Rh monomer at a B step, the kind with triangular microfacets, on Rh(111) | transition-state theory on RPBE with PBEsol's prefactor (remark: the same calculation in r2SCAN+rVV10 missed its lab check on barriers) | k_edge per path for hopping along the step foot (T = 25 °C): 860 s⁻¹ | k_edge per path for hopping along the step foot (T = 100 °C): 63000 s⁻¹ | k_edge per path for hopping along the step foot (T = 250 °C): 8.3e+06 s⁻¹ | k_edge per path for hopping along the step foot (T = 400 °C): 1.2e+08 s⁻¹
Cu monomer at a B step, the kind with triangular microfacets, on Cu(111) | transition-state theory on PBEsol with r2SCAN+rVV10's prefactor (remark: the same calculation in r2SCAN+rVV10 missed its lab check on barriers) | k_edge per path for hopping along the step foot (T = 25 °C): 2.6e+06 s⁻¹ | k_edge per path for hopping along the step foot (T = 100 °C): 4.1e+07 s⁻¹ | k_edge per path for hopping along the step foot (T = 250 °C): 9.5e+08 s⁻¹ | k_edge per path for hopping along the step foot (T = 400 °C): 5.4e+09 s⁻¹
single Mo adatom at an A step (with a square microfacet) of Ir(111) | transition-state theory on RPBE with r2SCAN+rVV10's prefactor (remark: the same calculation in r2SCAN+rVV10 missed its lab check on barriers) | k_edge per path for hopping along the step foot (T = 25 °C): 1.2e-07 s⁻¹ | k_edge per path for hopping along the step foot (T = 100 °C): 0.0011 s⁻¹ | k_edge per path for hopping along the step foot (T = 250 °C): 41 s⁻¹ | k_edge per path for hopping along the step foot (T = 400 °C): 14000 s⁻¹